Simulation summary

Task: estimate the DFT (r2SCAN) result for the (11-20) surface of Hf2AlN (space group R-3m) (6.3 Å film).
Answer: surface energy γ 2.03 J/m2

Q: What does DFT (PBEsol) give for the (10-10) surface of AgBa2 (space group P-3m1, trigonal) (8.2 Å thick layer)?
A: The surface energy γ is 0.44 J/m2.

Q: What does DFT (PBEsol) give for the (100) surface of CoFe3Mn (space group Cmmm, orthorhombic) (7.9 Å thick layer) (remark: doubtful)?
A: The surface energy γ is 2.78 J/m2.

Task: estimate the r²SCAN+rVV10 result for the (11-20) surface of ZnNiBe6 (space group R-3m, rhombohedral) (7.3 Å thick layer).
Answer: surface energy γ 1.95 J/m2

Task: estimate the DFT (r2SCAN) result for the (10-11) surface of Rh6Ta7 (space group R-3m, rhombohedral) (8.8 Å thick layer).
Answer: surface energy γ 2.82 J/m2

Task: estimate the hybrid DFT (HSE06) result for the (11-20) surface of In3Se (space group R-3m, rhombohedral) (7.8 Å thick layer) (remark: doubtful: it includes the strain energy of another functional's geometry).
Answer: surface energy γ 0.30 J/m2

Task: estimate the DFT (PBEsol) result for the (100) surface of Ir4Ni5 (space group I4/mmm) (7.8 Å film).
Answer: surface energy γ 3.39 J/m2

Q: What does DFT (r2SCAN) give for the (010) surface of MoTa2HfC4 (space group C2/m, monoclinic) (6.3 Å thick layer)?
A: The surface energy γ is 3.25 J/m2.

Q: What does rVV10 give for the (100) surface of Sn3IrLa (space group I4mm, tetragonal) (11.9 Å thick layer) (remark: doubtful: it includes the strain energy of another functional's geometry)?
A: The surface energy γ is 0.79 J/m2.

Q: What does DFT (PBEsol) give for the (11-20) surface of wurtzite MnTe (space group P63mc) (8.9 Å film) (remark: not the ground state)?
A: The surface energy γ is 0.35 J/m2.

Q: What does MACE-MPA-0 (machine-learned potential) give for the (110) surface of Mn2NbZr (space group P4/mmm, tetragonal) (8.7 Å thick layer)?
A: The surface energy γ is 1.79 J/m2.

Q: What does PET-OMat-S (machine-learned potential) give for the (0001) surface of RhIr2Sc4 (space group R-3m, rhombohedral) (14.6 Å thick layer)?
A: The surface energy γ is 0.98 J/m2.

Q: What does DFT (r2SCAN) give for the (001) surface of Ni2Pt (space group Cmcm, orthorhombic) (9.2 Å thick layer)?
A: The surface energy γ is 2.34 J/m2.

Q: What does DFT (r2SCAN) give for the (001) surface of SrNiGe2 (space group Cmcm) (8.3 Å film)?
A: The surface energy γ is 0.97 J/m2.

Q: What does r²SCAN+rVV10 give for the (100) surface of Sn4Co (space group P4/nbm, tetragonal) (12.4 Å thick layer) (remark: doubtful: it includes the strain energy of another functional's geometry)?
A: The surface energy γ is 1.03 J/m2.

Q: What does mBEEF give for the (10-10) surface of SnTe (space group P6_3/mmc, hexagonal) (11.2 Å thick layer) (remark: doubtful: it includes the strain energy of another functional's geometry)?
A: The surface energy γ is 0.21 J/m2.